DFT results

At the r2SCAN meta-GGA level, Al on the Si site of a Si dangling bond with back bonds to two C and one N, near the interface of nitrided SiO2 on (11-20) 4H-SiC (0.7 Å into the 4H-SiC from interface 2) (remark: one site in one model; shallow levels aren't counted) shows a stable charge state across the 4H-SiC band gap of 0.00 e.